Relaxed structures from a DFT study of these cases:
- the reaction Ga(OiPr)2* + F* + iPrOH(g) → Ga(OiPr)3* + HF(g) at a top Ga atom (originally bonded to 5 F) on GaF3(01-12) at its fivefold site
- the reaction Ga(OiPr)3* → Ga vacancy + Ga(OiPr)3(g) at a top Ga atom (originally bonded to 5 F) on GaF3(01-12) at its fivefold site
- the reaction Ga* + 3 F* → Ga vacancy + GaF3(g) at a top Ga atom (originally bonded to 5 F) on GaF3(01-12) at its fivefold site
- the reaction Ga* + 3 F* + 3 iPrOH(g) → Ga vacancy + Ga(OiPr)3(g) + 3 HF(g) at a top Ga atom (originally bonded to 5 F) on GaF3(01-12) at its fivefold site
- the vacancy left by removing a top Ga atom (originally bonded to 5 F) and 3 F on GaF3(01-12) at its fivefold site
- the etch reaction GaF3(s) + 3 iPrOH(g) → Ga(OiPr)3(g) + 3 HF(g) of bulk GaF3 (R-3c)
- a top Ga atom (originally bonded to 5 F) carrying 2 OiPr (the surface has 2 F fewer) on GaF3(01-12) at its fivefold site
- a top Ga atom (originally bonded to 5 F) carrying 3 OiPr (the surface has 3 F fewer) on GaF3(01-12) at its fivefold site

They can include metastable forms and reference structures, such as a clean host or a free molecule. Learned potentials proposed many of the starting structures, and made any amorphous part.

A slab (C9F141Ga48H21O3), relaxed in r2SCAN+rVV10 with the first 56 atoms held:
222
Lattice="14.2072 0 0 0.9766 14.1736 0 0 0 30" pbc="T T F"
F 6.819 0.623 6
F 13.922 0.623 6
F 3.511 4.167 6.001
F 10.614 4.166 6
F 7.306 7.71 6
F 14.411 7.71 6
F 3.999 11.253 6
F 11.103 11.253 6
F 2.131 0.551 7.268
F 9.235 0.551 7.268
F 4.355 1.89 7.332
F 11.459 1.89 7.331
F 5.927 4.095 7.269
F 13.031 4.095 7.268
F 1.047 5.433 7.332
F 8.151 5.433 7.331
F 2.62 7.638 7.269
F 9.723 7.638 7.268
F 4.843 8.977 7.332
F 11.947 8.977 7.331
F 6.415 11.182 7.269
F 13.519 11.181 7.269
F 1.536 12.52 7.332
F 8.639 12.52 7.331
Ga 0.254 0.226 7.605
Ga 7.357 0.226 7.605
Ga 4.05 3.77 7.606
Ga 11.153 3.77 7.605
Ga 0.742 7.313 7.606
Ga 7.846 7.313 7.605
Ga 4.538 10.857 7.606
Ga 11.642 10.857 7.605
Ga 3.792 0.278 8.02
Ga 10.896 0.278 8.02
Ga 0.484 3.821 8.02
Ga 7.588 3.821 8.02
Ga 4.28 7.365 8.02
Ga 11.384 7.365 8.02
Ga 0.973 10.908 8.02
Ga 8.076 10.908 8.02
F 7.137 2.047 8.249
F 14.241 2.047 8.249
F 2.252 3.317 8.225
F 9.355 3.317 8.225
F 3.829 5.591 8.25
F 10.933 5.591 8.249
F 6.048 6.86 8.226
F 13.151 6.86 8.225
F 7.626 9.134 8.249
F 14.729 9.134 8.25
F 2.74 10.403 8.226
F 9.844 10.403 8.225
F 4.318 12.678 8.249
F 11.421 12.678 8.249
F 6.536 13.947 8.225
F 13.639 13.947 8.225
F 4.587 3.425 9.452
F 11.674 3.44 9.474
F 1.22 7.009 9.5
F 8.349 6.986 9.478
F 12.173 10.539 9.461
F 5.04 10.57 9.505
F 1.754 14.082 9.472
F 8.872 14.083 9.464
F 3.417 0.86 9.716
F 10.537 0.891 9.713
F 7.231 4.411 9.721
F 14.273 4.425 9.694
F 3.932 7.967 9.702
F 10.958 7.964 9.698
F 7.734 11.51 9.715
F 14.799 11.586 9.678
F 1.539 9.369 10.722
F 5.783 0.886 10.844
F 2.46 4.393 10.819
F 13.309 7.953 10.761
F 12.89 0.884 10.9
F 0.986 2.232 10.902
F 8.131 2.242 10.888
F 9.579 4.427 10.901
F 4.822 5.755 10.871
F 11.9 5.779 10.874
F 6.254 7.943 10.912
F 8.627 9.316 10.879
F 10.076 11.534 10.864
F 2.985 11.562 10.913
F 5.318 12.856 10.933
F 12.414 12.892 10.866
Ga 0.483 0.441 11.23
Ga 7.579 0.46 11.214
Ga 4.27 3.995 11.192
Ga 11.384 4.014 11.224
Ga 8.065 7.551 11.238
Ga 11.874 11.106 11.211
Ga 0.927 7.612 11.297
Ga 4.774 11.078 11.32
Ga 0.711 4.041 11.42
Ga 1.223 11.071 11.385
Ga 4.043 0.455 11.473
Ga 11.134 0.478 11.479
Ga 7.829 4.011 11.495
Ga 4.483 7.539 11.476
Ga 11.623 7.58 11.452
Ga 8.335 11.091 11.489
F 2.225 0.057 11.847
F 9.334 0.066 11.841
F 3.741 2.287 11.82
F 6.017 3.588 11.84
F 2.703 7.083 11.765
F 9.817 7.148 11.842
F 4.195 9.36 11.834
F 11.33 9.411 11.835
F 6.547 10.626 11.812
F 13.626 10.717 11.806
F 8.038 12.929 11.839
F 10.855 2.307 11.857
F 13.127 3.6 11.863
F 0.429 5.811 11.877
F 7.545 5.832 11.866
F 0.949 12.905 11.87
F 14.752 8.323 12.87
F 7.21 1.119 12.983
F 3.842 4.577 12.975
F 11.082 4.657 13.031
F 7.716 8.179 13.025
F 11.558 11.794 12.985
F 0.105 1.02 13.056
F 1.8 10.715 13.137
F 4.516 11.621 13.127
F 4.598 0.158 13.22
F 1.249 3.591 13.188
F 4.95 7.136 13.239
F 12.115 7.211 13.215
F 8.942 10.748 13.221
F 11.686 0.159 13.254
F 8.412 3.68 13.255
F 6.873 11.692 14.313
F 2.437 0.951 14.429
F 4.906 2.39 14.439
F 6.311 4.535 14.401
F 2.695 8.058 14.405
F 5.192 9.393 14.387
F 12.451 9.58 14.385
F 9.209 13.099 14.407
F 9.59 1.074 14.457
F 11.971 2.473 14.475
F 13.942 11.666 14.548
Ga 4.522 4.174 14.616
F 8.584 5.999 14.559
Ga 0.678 0.623 14.732
Ga 7.78 0.684 14.662
Ga 11.593 4.263 14.724
Ga 8.228 7.812 14.739
F 10.076 8.053 14.658
Ga 12.08 11.348 14.672
F 13.471 4.461 14.905
Ga 1.51 11.047 14.907
Ga 5.127 11.241 14.93
Ga 1.105 4.082 14.969
F 1.581 5.801 14.955
Ga 4.564 7.763 15.047
Ga 12.058 7.799 15.036
F 1.912 12.956 14.95
Ga 4.299 0.634 15.079
Ga 11.359 0.717 15.079
Ga 8.077 4.212 15.104
Ga 8.565 11.342 15.071
F 13.901 7.496 15.179
F 3.279 10.865 15.343
F 4.742 13.057 15.348
F 6.156 0.226 15.394
F 7.639 2.356 15.441
F 2.891 3.631 15.392
F 9.949 3.84 15.435
F 4.328 5.817 15.362
F 6.513 7.418 15.416
F 10.452 10.895 15.373
F 11.957 13.03 15.439
F 13.23 0.329 15.462
F 0.616 2.351 15.544
F 11.534 5.935 15.459
F 8.103 9.503 15.457
Ga 1.583 7.765 15.909
O 1.017 9.691 16.061
O 3.58 8 16.607
F 5.668 10.844 16.552
F 3.897 1.292 16.65
F 11.056 1.273 16.709
F 7.652 4.716 16.725
F 11.8 8.32 16.699
F 8.413 12.013 16.672
H 13.598 6.138 16.893
H 1.374 4.479 17.047
H 12.771 10.294 16.974
H 13.677 11.873 16.984
C 14.873 10.116 17.439
C 13.567 10.884 17.44
O 1.16 7.031 17.497
H 1.94 11.869 17.514
H 5.22 5.929 17.687
C 14.306 6.115 17.723
H 3.469 5.608 17.811
H 6.044 8.341 17.756
H 14.07 3.945 17.862
C 0.651 4.7 17.853
C 3.997 7.697 17.978
H 14.744 9.173 17.973
H 2.752 10.361 17.958
C 1.812 10.907 18.028
C 4.289 6.223 18.179
H 4.959 9.621 18.271
C 5.171 8.561 18.375
H 13.25 11.056 18.471
H 3.117 7.959 18.571
H 1.256 4.584 18.756
H 13.095 7.491 18.846
C 13.569 6.52 18.988
H 1.606 11.133 19.076
H 12.787 5.798 19.232
H 4.408 6.03 19.248
H 5.438 8.347 19.412
H 14.268 6.575 19.825

A slab (C9F141Ga48H21O3), relaxed in r2SCAN+rVV10 with the first 56 atoms held:
222
Lattice="14.2072 0 0 0.9766 14.1736 0 0 0 30" pbc="T T F"
F 6.819 0.623 6
F 13.922 0.623 6
F 3.511 4.167 6.001
F 10.614 4.166 6
F 7.306 7.71 6
F 14.411 7.71 6
F 3.999 11.253 6
F 11.103 11.253 6
F 2.131 0.551 7.268
F 9.235 0.551 7.268
F 4.355 1.89 7.332
F 11.459 1.89 7.331
F 5.927 4.095 7.269
F 13.031 4.095 7.268
F 1.047 5.433 7.332
F 8.151 5.433 7.331
F 2.62 7.638 7.269
F 9.723 7.638 7.268
F 4.843 8.977 7.332
F 11.947 8.977 7.331
F 6.415 11.182 7.269
F 13.519 11.181 7.269
F 1.536 12.52 7.332
F 8.639 12.52 7.331
Ga 0.254 0.226 7.605
Ga 7.357 0.226 7.605
Ga 4.05 3.77 7.606
Ga 11.153 3.77 7.605
Ga 0.742 7.313 7.606
Ga 7.846 7.313 7.605
Ga 4.538 10.857 7.606
Ga 11.642 10.857 7.605
Ga 3.792 0.278 8.02
Ga 10.896 0.278 8.02
Ga 0.484 3.821 8.02
Ga 7.588 3.821 8.02
Ga 4.28 7.365 8.02
Ga 11.384 7.365 8.02
Ga 0.973 10.908 8.02
Ga 8.076 10.908 8.02
F 7.137 2.047 8.249
F 14.241 2.047 8.249
F 2.252 3.317 8.225
F 9.355 3.317 8.225
F 3.829 5.591 8.25
F 10.933 5.591 8.249
F 6.048 6.86 8.226
F 13.151 6.86 8.225
F 7.626 9.134 8.249
F 14.729 9.134 8.25
F 2.74 10.403 8.226
F 9.844 10.403 8.225
F 4.318 12.678 8.249
F 11.421 12.678 8.249
F 6.536 13.947 8.225
F 13.639 13.947 8.225
F 4.584 3.43 9.457
F 11.679 3.43 9.462
F 1.217 7.015 9.504
F 8.355 6.982 9.47
F 12.172 10.539 9.465
F 5.038 10.578 9.512
F 1.757 14.077 9.471
F 8.869 14.082 9.466
F 3.418 0.856 9.72
F 10.535 0.885 9.715
F 7.221 4.415 9.717
F 14.272 4.437 9.686
F 3.929 7.97 9.701
F 10.967 7.964 9.701
F 7.737 11.513 9.716
F 14.798 11.586 9.679
F 1.53 9.367 10.741
F 2.467 4.404 10.81
F 13.312 7.955 10.767
F 5.779 0.884 10.856
F 12.887 0.879 10.892
F 0.987 2.232 10.871
F 8.125 2.238 10.885
F 9.574 4.417 10.869
F 4.823 5.76 10.874
F 11.907 5.776 10.864
F 6.253 7.941 10.911
F 8.635 9.32 10.861
F 10.08 11.53 10.873
F 2.986 11.567 10.92
F 5.316 12.864 10.949
F 12.412 12.886 10.879
Ga 0.482 0.447 11.224
Ga 7.578 0.459 11.218
Ga 4.269 4.002 11.202
Ga 11.38 4.011 11.204
Ga 8.072 7.554 11.222
Ga 11.875 11.097 11.218
Ga 0.923 7.609 11.31
Ga 4.776 11.084 11.333
Ga 0.713 4.037 11.405
Ga 1.224 11.079 11.384
Ga 4.039 0.464 11.485
Ga 11.134 0.475 11.483
Ga 7.826 4.013 11.485
Ga 4.479 7.543 11.473
Ga 11.631 7.571 11.459
Ga 8.337 11.089 11.488
F 9.333 0.066 11.846
F 3.738 2.297 11.826
F 6.017 3.59 11.837
F 13.126 3.589 11.836
F 2.7 7.087 11.768
F 9.825 7.141 11.833
F 4.194 9.362 11.833
F 6.552 10.627 11.815
F 13.628 10.716 11.812
F 8.04 12.926 11.844
F 2.219 0.074 11.863
F 10.856 2.305 11.855
F 0.43 5.802 11.876
F 7.554 5.836 11.858
F 11.338 9.4 11.851
F 0.948 12.914 11.87
F 14.737 8.284 12.9
F 0.095 1.067 13.038
F 7.207 1.112 12.988
F 3.859 4.592 12.998
F 11.03 4.659 12.99
F 7.737 8.204 12.991
F 11.561 11.772 12.999
F 1.335 3.581 13.137
F 1.786 10.704 13.134
F 4.527 11.63 13.138
F 4.576 0.182 13.244
F 8.398 3.672 13.24
F 4.914 7.121 13.243
F 12.15 7.188 13.221
F 8.941 10.752 13.226
F 11.694 0.164 13.26
F 5.197 9.408 14.349
F 6.302 4.536 14.409
F 2.699 8.107 14.425
F 12.479 9.564 14.435
F 6.872 11.675 14.353
F 9.205 13.097 14.436
F 2.428 1.005 14.484
F 9.591 1.075 14.452
F 4.876 2.415 14.492
F 11.987 2.465 14.503
F 13.474 4.509 14.488
F 8.619 5.991 14.526
F 10.109 8.04 14.572
F 13.934 11.708 14.555
Ga 0.661 0.695 14.718
Ga 7.782 0.688 14.668
Ga 4.505 4.204 14.659
Ga 11.599 4.257 14.659
Ga 8.269 7.806 14.691
Ga 12.086 11.334 14.688
F 1.923 13.013 14.817
Ga 1.089 4.157 14.884
F 1.598 5.859 14.949
Ga 1.514 11.121 14.888
Ga 4.593 7.781 15.038
Ga 12.065 7.765 15.043
Ga 5.129 11.23 14.958
Ga 4.296 0.643 15.108
Ga 11.355 0.713 15.087
Ga 8.081 4.217 15.087
Ga 8.576 11.328 15.082
F 6.54 7.406 15.28
F 13.893 7.489 15.327
F 3.271 10.908 15.336
F 6.157 0.238 15.402
F 7.644 2.362 15.441
F 2.846 3.688 15.415
F 9.955 3.835 15.388
F 10.458 10.883 15.386
F 11.94 13.032 15.432
F 4.767 13.053 15.376
F 13.244 0.347 15.484
F 0.554 2.454 15.498
F 4.362 5.825 15.468
F 11.603 5.88 15.483
F 8.141 9.476 15.456
Ga 1.622 7.866 15.945
O 1.011 9.775 16.057
H 14.064 5.039 16.535
O 3.663 8.09 16.601
F 5.606 10.746 16.585
F 11.043 1.25 16.72
F 3.902 1.274 16.693
F 7.683 4.741 16.708
F 11.652 8.225 16.694
F 8.395 11.973 16.69
H 13.223 11.659 16.928
H 12.708 9.912 17.02
H 1.342 12.291 17.166
H 5.944 6.671 17.426
C 14.818 10.272 17.396
C 13.361 10.689 17.42
C 14.406 5.02 17.575
O 1.32 7.173 17.565
H 6.15 8.437 17.641
H 1.2 4.587 17.671
H 2.576 11.138 17.74
H 13.475 6.946 17.775
C 1.525 11.409 17.798
C 5.627 7.545 17.995
C 4.13 7.758 17.951
H 0.751 9.409 18.049
H 13.7 4.394 18.124
C 14.414 6.467 18.077
H 3.61 6.839 18.229
H 13.05 10.847 18.455
H 4.224 9.806 18.576
H 1.298 11.726 18.818
C 3.723 8.884 18.876
H 2.643 9.018 18.867
H 5.923 7.374 19.032
C 14.531 6.505 19.592
H 1.247 6.019 19.913
H 14.552 7.539 19.939
H 4.02 8.642 19.898
H 13.684 6.002 20.062

A slab (C9F141Ga48H21O3), relaxed in r2SCAN+rVV10 with the first 56 atoms held:
222
Lattice="14.2072 0 0 0.9766 14.1736 0 0 0 30" pbc="T T F"
F 6.819 0.623 6
F 13.922 0.623 6
F 3.511 4.167 6.001
F 10.614 4.166 6
F 7.306 7.71 6
F 14.411 7.71 6
F 3.999 11.253 6
F 11.103 11.253 6
F 2.131 0.551 7.268
F 9.235 0.551 7.268
F 4.355 1.89 7.332
F 11.459 1.89 7.331
F 5.927 4.095 7.269
F 13.031 4.095 7.268
F 1.047 5.433 7.332
F 8.151 5.433 7.331
F 2.62 7.638 7.269
F 9.723 7.638 7.268
F 4.843 8.977 7.332
F 11.947 8.977 7.331
F 6.415 11.182 7.269
F 13.519 11.181 7.269
F 1.536 12.52 7.332
F 8.639 12.52 7.331
Ga 0.254 0.226 7.605
Ga 7.357 0.226 7.605
Ga 4.05 3.77 7.606
Ga 11.153 3.77 7.605
Ga 0.742 7.313 7.606
Ga 7.846 7.313 7.605
Ga 4.538 10.857 7.606
Ga 11.642 10.857 7.605
Ga 3.792 0.278 8.02
Ga 10.896 0.278 8.02
Ga 0.484 3.821 8.02
Ga 7.588 3.821 8.02
Ga 4.28 7.365 8.02
Ga 11.384 7.365 8.02
Ga 0.973 10.908 8.02
Ga 8.076 10.908 8.02
F 7.137 2.047 8.249
F 14.241 2.047 8.249
F 2.252 3.317 8.225
F 9.355 3.317 8.225
F 3.829 5.591 8.25
F 10.933 5.591 8.249
F 6.048 6.86 8.226
F 13.151 6.86 8.225
F 7.626 9.134 8.249
F 14.729 9.134 8.25
F 2.74 10.403 8.226
F 9.844 10.403 8.225
F 4.318 12.678 8.249
F 11.421 12.678 8.249
F 6.536 13.947 8.225
F 13.639 13.947 8.225
F 4.589 3.446 9.467
F 11.628 3.456 9.479
F 8.357 6.988 9.476
F 1.235 7.05 9.518
F 5.073 10.536 9.468
F 12.159 10.526 9.465
F 1.769 14.066 9.456
F 8.853 14.075 9.47
F 3.442 0.875 9.718
F 10.507 0.871 9.705
F 7.227 4.421 9.719
F 14.321 4.432 9.688
F 3.93 7.994 9.702
F 10.92 7.986 9.676
F 7.71 11.511 9.716
F 14.824 11.483 9.725
F 12.882 0.86 10.841
F 1.047 2.221 10.841
F 2.485 4.409 10.843
F 13.317 7.985 10.755
F 5.785 0.882 10.882
F 8.122 2.246 10.896
F 9.559 4.438 10.909
F 4.837 5.788 10.874
F 11.881 5.772 10.868
F 6.264 7.978 10.906
F 1.539 9.344 10.888
F 8.601 9.333 10.889
F 2.964 11.524 10.906
F 10.06 11.518 10.871
F 5.32 12.871 10.885
F 12.396 12.862 10.854
Ga 0.481 0.454 11.204
Ga 7.589 0.467 11.221
Ga 4.274 4.015 11.218
Ga 8.068 7.552 11.224
Ga 4.763 11.097 11.211
Ga 11.872 11.091 11.216
Ga 11.369 3.993 11.272
Ga 0.72 4.001 11.439
Ga 0.917 7.586 11.354
Ga 11.623 7.571 11.372
Ga 4.039 0.472 11.492
Ga 11.139 0.462 11.456
Ga 7.825 4.023 11.493
Ga 4.489 7.559 11.458
Ga 1.218 11.064 11.523
Ga 8.322 11.11 11.481
F 13.127 3.475 11.699
F 9.325 0.034 11.829
F 2.235 0.053 11.833
F 10.807 2.264 11.831
F 6.025 3.607 11.847
F 0.43 5.796 11.796
F 2.734 7.122 11.836
F 11.309 9.387 11.82
F 6.518 10.692 11.846
F 0.911 12.912 11.807
F 3.762 2.299 11.856
F 7.535 5.857 11.867
F 9.819 7.178 11.856
F 4.253 9.395 11.864
F 13.599 10.696 11.859
F 8.032 12.932 11.866
F 0.137 1.115 12.971
F 7.219 1.109 13.003
F 11.022 4.55 13.049
F 3.942 4.663 12.998
F 14.693 8.139 12.993
F 7.745 8.219 13.025
F 4.414 11.743 12.993
F 11.496 11.751 12.996
F 12.153 7.179 13.128
F 11.695 0.085 13.201
F 1.32 3.651 13.18
F 5.055 7.246 13.24
F 4.577 0.114 13.258
F 8.326 3.688 13.278
F 1.73 10.692 13.308
F 8.896 10.772 13.252
F 13.395 4.729 13.853
F 2.069 13.031 14.148
F 12.039 2.405 14.34
F 9.62 1.059 14.399
F 12.323 9.541 14.354
F 6.817 11.67 14.416
F 4.83 2.418 14.469
F 8.63 6.026 14.461
F 5.37 9.53 14.543
F 13.907 11.633 14.538
F 9.193 13.094 14.536
Ga 0.716 0.594 14.634
F 2.515 0.943 14.559
F 2.841 8.019 14.576
Ga 7.832 0.734 14.675
Ga 4.406 4.209 14.707
F 6.253 4.5 14.655
Ga 8.248 7.789 14.712
Ga 5.023 11.358 14.654
Ga 12.092 11.367 14.676
Ga 11.801 4.22 14.772
Ga 0.663 4.175 14.93
Ga 11.952 7.734 14.854
F 10.108 8.13 14.853
Ga 11.431 0.727 15.017
Ga 4.716 7.763 15.029
Ga 4.332 0.674 15.124
Ga 8.168 4.217 15.124
Ga 8.6 11.335 15.083
Ga 1.538 11.37 15.125
F 13.27 0.233 15.33
F 1.155 5.841 15.265
F 11.457 5.986 15.33
F 6.198 0.265 15.385
F 0.588 2.339 15.365
F 2.752 3.802 15.365
F 10.043 3.833 15.365
F 4.303 5.922 15.441
F 6.574 7.39 15.433
F 8.101 9.471 15.443
F 3.403 10.9 15.384
F 10.449 10.91 15.43
F 11.922 13.049 15.411
F 7.719 2.376 15.514
F 4.9 12.989 15.499
F 13.188 4.098 16.092
O 1.142 9.781 16.185
F 12.971 7.909 16.254
Ga 2.102 8.139 16.301
F 1.529 12.554 16.469
F 11.078 1.256 16.644
H 12.696 10.353 16.621
F 7.894 4.874 16.724
O 4 8.345 16.657
F 8.189 11.796 16.718
F 4.048 1.234 16.755
H 13.625 11.873 17.034
H 14.164 6.227 17.31
H 6.46 9.246 17.332
C 13.39 10.847 17.315
H 1.958 4.668 17.412
C 14.618 9.978 17.478
H 5.984 6.649 17.64
H 14.281 8.977 17.729
O 1.708 7.247 17.769
H 5.193 10.387 17.84
C 4.621 8.31 17.984
C 5.651 9.416 18.046
C 0.698 6.281 18.107
H 4.362 6.191 18.21
C 1.36 4.927 18.286
C 5.158 6.931 18.296
H 12.861 10.879 18.269
H 0.607 4.152 18.444
H 1.701 11.483 18.354
C 1.348 10.475 18.557
H 3.8 8.523 18.672
H 2.198 9.8 18.661
H 6.096 9.464 19.041
H 2.028 4.937 19.151
H 13.691 7.674 19.25
H 5.53 6.915 19.322
C 14.229 6.735 19.389
H 0.818 10.466 19.512
H 13.509 5.984 19.719
H 0.765 6.872 20.178

A slab (C9F141Ga48H21O3), relaxed in r2SCAN+rVV10 with the first 56 atoms held:
222
Lattice="14.2072 0 0 0.9766 14.1736 0 0 0 30" pbc="T T F"
F 6.819 0.623 6
F 13.922 0.623 6
F 3.511 4.167 6.001
F 10.614 4.166 6
F 7.306 7.71 6
F 14.411 7.71 6
F 3.999 11.253 6
F 11.103 11.253 6
F 2.131 0.551 7.268
F 9.235 0.551 7.268
F 4.355 1.89 7.332
F 11.459 1.89 7.331
F 5.927 4.095 7.269
F 13.031 4.095 7.268
F 1.047 5.433 7.332
F 8.151 5.433 7.331
F 2.62 7.638 7.269
F 9.723 7.638 7.268
F 4.843 8.977 7.332
F 11.947 8.977 7.331
F 6.415 11.182 7.269
F 13.519 11.181 7.269
F 1.536 12.52 7.332
F 8.639 12.52 7.331
Ga 0.254 0.226 7.605
Ga 7.357 0.226 7.605
Ga 4.05 3.77 7.606
Ga 11.153 3.77 7.605
Ga 0.742 7.313 7.606
Ga 7.846 7.313 7.605
Ga 4.538 10.857 7.606
Ga 11.642 10.857 7.605
Ga 3.792 0.278 8.02
Ga 10.896 0.278 8.02
Ga 0.484 3.821 8.02
Ga 7.588 3.821 8.02
Ga 4.28 7.365 8.02
Ga 11.384 7.365 8.02
Ga 0.973 10.908 8.02
Ga 8.076 10.908 8.02
F 7.137 2.047 8.249
F 14.241 2.047 8.249
F 2.252 3.317 8.225
F 9.355 3.317 8.225
F 3.829 5.591 8.25
F 10.933 5.591 8.249
F 6.048 6.86 8.226
F 13.151 6.86 8.225
F 7.626 9.134 8.249
F 14.729 9.134 8.25
F 2.74 10.403 8.226
F 9.844 10.403 8.225
F 4.318 12.678 8.249
F 11.421 12.678 8.249
F 6.536 13.947 8.225
F 13.639 13.947 8.225
F 4.577 3.431 9.458
F 11.677 3.434 9.471
F 1.232 7.012 9.495
F 8.307 7.032 9.533
F 5.075 10.535 9.46
F 12.172 10.543 9.463
F 1.759 14.079 9.47
F 8.865 14.068 9.46
F 3.413 0.873 9.712
F 10.536 0.884 9.714
F 7.233 4.396 9.722
F 14.283 4.427 9.695
F 3.961 7.994 9.703
F 10.976 7.966 9.699
F 7.71 11.49 9.72
F 14.78 11.589 9.673
F 13.325 7.961 10.747
F 1.549 9.379 10.708
F 2.464 4.39 10.832
F 2.968 11.558 10.822
F 5.774 0.88 10.85
F 12.894 0.872 10.899
F 0.993 2.23 10.905
F 8.131 2.221 10.872
F 9.583 4.411 10.9
F 4.82 5.768 10.888
F 11.931 5.764 10.857
F 10.062 11.525 10.858
F 5.31 12.871 10.874
F 12.409 12.884 10.871
F 6.265 7.973 11.018
F 8.596 9.313 10.964
Ga 0.485 0.443 11.225
Ga 7.58 0.455 11.209
Ga 4.276 4.001 11.203
Ga 11.387 4.014 11.224
Ga 4.756 11.092 11.204
Ga 11.861 11.097 11.215
Ga 0.926 7.618 11.291
Ga 0.711 4.044 11.424
Ga 8.079 7.531 11.369
Ga 1.213 11.07 11.374
Ga 4.041 0.464 11.471
Ga 11.132 0.473 11.479
Ga 7.833 3.991 11.499
Ga 4.486 7.56 11.478
Ga 11.642 7.565 11.454
Ga 8.319 11.093 11.489
F 2.229 0.052 11.842
F 9.33 0.052 11.84
F 3.74 2.282 11.841
F 6.011 3.557 11.819
F 2.708 7.106 11.751
F 9.86 7.091 11.822
F 4.203 9.409 11.846
F 11.338 9.402 11.834
F 6.495 10.701 11.849
F 13.626 10.726 11.813
F 8.019 12.931 11.83
F 10.863 2.298 11.854
F 13.135 3.591 11.859
F 0.443 5.819 11.88
F 7.517 5.792 11.867
F 0.968 12.902 11.869
F 0.577 8.369 12.854
F 7.183 1.082 12.98
F 3.844 4.576 12.989
F 11.096 4.648 13.03
F 4.363 11.758 12.982
F 11.537 11.793 12.987
F 0.121 1.016 13.06
F 1.843 10.747 13.135
F 4.559 0.101 13.244
F 11.703 0.156 13.248
F 1.238 3.584 13.194
F 8.398 3.587 13.235
F 12.225 7.193 13.179
F 7.843 8.057 13.181
F 8.917 10.828 13.226
F 4.908 7.201 13.254
F 6.288 4.52 14.337
F 9.592 1.054 14.408
F 8.62 5.887 14.405
F 2.698 8.061 14.397
F 12.501 9.616 14.364
F 6.778 11.699 14.383
F 2.448 0.865 14.461
F 4.885 2.371 14.474
F 11.971 2.477 14.475
F 10.214 8.111 14.495
F 13.95 11.718 14.503
F 9.183 13.091 14.487
Ga 4.524 4.177 14.636
F 5.239 9.525 14.557
Ga 5.007 11.332 14.633
Ga 0.664 0.637 14.745
Ga 7.781 0.693 14.658
Ga 11.577 4.273 14.739
Ga 12.081 11.356 14.672
F 1.578 5.804 14.937
Ga 1.491 11.086 14.891
Ga 1.102 4.09 14.973
F 13.47 4.44 14.951
Ga 8.374 7.701 15.017
Ga 12.041 7.82 15.006
F 1.927 12.961 14.972
Ga 4.308 0.627 15.098
Ga 11.349 0.731 15.064
Ga 8.077 4.232 15.08
Ga 4.596 7.728 15.066
Ga 8.58 11.304 15.082
F 13.93 7.534 15.159
F 8.03 9.553 15.331
F 6.144 0.221 15.392
F 7.646 2.338 15.43
F 2.881 3.605 15.382
F 4.282 5.79 15.429
F 11.554 5.95 15.446
F 6.408 7.39 15.362
F 3.325 10.929 15.366
F 10.454 10.919 15.412
F 11.954 13.039 15.427
F 13.224 0.329 15.471
F 9.948 3.819 15.45
F 4.838 12.962 15.484
F 0.636 2.344 15.556
Ga 1.56 7.799 15.871
O 1.036 9.75 16.054
O 3.607 8.131 16.564
F 3.855 1.193 16.688
F 11.024 1.264 16.696
F 7.513 4.604 16.687
F 8.763 7.337 16.68
F 11.905 8.362 16.677
F 8.196 11.935 16.668
H 13.674 6.171 16.902
H 12.739 10.298 16.88
H 13.614 11.905 16.926
H 1.469 4.537 17.059
H 6.105 8.887 17.4
C 14.822 10.168 17.415
C 13.504 10.911 17.37
O 1.234 7.087 17.486
H 1.851 11.945 17.519
C 14.386 6.162 17.73
H 5.515 6.428 17.695
H 4.878 10.138 17.724
H 14.179 3.993 17.903
C 0.752 4.757 17.87
C 4.152 8.102 17.908
H 14.698 9.221 17.942
C 5.244 9.151 18.021
H 2.663 10.457 18.039
C 1.715 10.991 18.046
H 3.846 5.987 18.144
C 4.642 6.719 18.285
H 13.144 11.07 18.388
H 3.303 8.362 18.548
H 1.366 4.663 18.77
H 13.147 7.53 18.832
C 13.648 6.575 18.991
H 5.601 9.222 19.049
H 1.453 11.233 19.077
H 12.884 5.841 19.253
H 4.938 6.71 19.336
H 14.35 6.662 19.823
